* TaW3B4 (Imm2): DFT (r2SCAN) magnetization M 0.00 Bohr magnetons per atom
* Be2GaPN4 (Pc, no. 7): DFT (r2SCAN) enthalpy of formation -1.03 eV atom⁻¹
* NaBiTeS (P4/nmm): hybrid DFT (HSE06) computed Eg^dir 1.14 eV, computed band gap in the presence of spin-orbit coupling 0.27 eV
* Ta2FeOsAl2 (Cmcm, no. 63): r²SCAN, from the Fermi surface ⟨ωp⟩ 2.59 eV
* (101) Cs15LiPd8I16Cl32 surface (Cm, no. 8): DFT (r2SCAN) surface energy 0.12 J m⁻²
* sodium tungstate (Fd-3m, no. 227): hybrid DFT (HSE06) computed bandgap energy 6.71 eV
* Cd14GeTe16 (P1, no. 1): hybrid DFT (HSE06) computed Eg^dir 1.23 eV
* Al3Mo7N12 (P312): DFT (r2SCAN) compression modulus 279 GPa
* niobium dioxide bromide (Pnma, no. 62), missing O atom (v_O): the study of a defect in HSE06 (with r²SCAN+rVV10's lattice and size correction) depth of the defect donor level from the conduction band edge (HSE06 hybrid functional) 0.36 eV, depth of the deepest CTL from the closest band edge (HSE06 hybrid functional) 1.07 eV
* Li3Ag14GaBr18 (P31m): hybrid DFT (HSE06) computed bandgap energy 2.03 eV
* silica (Ia-3, no. 206): hybrid DFT (HSE06) computed bandgap energy 7.76 eV [measured: SiO2 (amorphous, fused silica): band gap 9.0 eV (298 K)]
* Ca4Mg2Sb2S3 (P-3m1): r²SCAN+rVV10 computed bandgap energy 1.02 eV
* In2Mo5O10 (P-1, no. 2): DFT (r2SCAN) shear modulus G 32 GPa, modulus of elasticity 84 GPa
* Cs2Zn3S4 (Ibam, no. 72): hybrid DFT (HSE06) computed Eg^dir 3.99 eV, computed band gap in the presence of spin-orbit coupling 3.95 eV
* CuTaF6 (R-3, no. 148): DFT (r2SCAN) particle flatness (Wulff model) 1, elongation of the equilibrium crystal shape 1.12, formation energy E_f of 5 nm NPs -2.891 eV atom⁻¹
* Na17CaMg18RhBi17 (Cm, no. 8): r²SCAN+rVV10 atomic volume 28.0 Å3/atom
* Ti2O (Cmcm): DFT (r2SCAN) density ρ 5.02 g/cc, crystal binding energy relative to isolated atoms 5.85 eV atom⁻¹, DOS at the Fermi level 0.636 per eV per atom [measured: Ti2O (hexagonal, P-3m1): density 5 g/cm³ (X-ray density)]
* TlCu4Au3O12 (Im-3, no. 204): DFT (r2SCAN) density ρ 9.93 g/cc, energy above the lowest-energy combination of other phases 38 meV per atom, crystal binding energy relative to isolated atoms 3.56 eV atom⁻¹
* Mg7Zn3Ni5O15 (I4mm, no. 107): hybrid DFT (HSE06) largest atomic magnetic moment 1.68 μ_B, magnetisation μ0M 0.00 T
* (011) thallium(I) orthovanadate surface (Imm2, no. 44): DFT (r2SCAN) surface energy 0.24 J m⁻²
* Sc2CoSi2 (C2/m, no. 12): DFT (r2SCAN) (remark: the magnetic order is undecided) magnetization M 0.03 Bohr magnetons per atom
* (100) Mo3TeS5 surface (Cmc21, no. 36): r²SCAN+rVV10 surface energy 1.52 J m⁻²
* Ga2Ge2O7 (P21/c), (010) surface: DFT (r2SCAN) (remark: perhaps lowered by a distortion) surface energy 1.23 J m⁻²
* Ba3H2Si2O6 (Pmn21): r²SCAN+rVV10 enthalpy of formation -2.59 eV atom⁻¹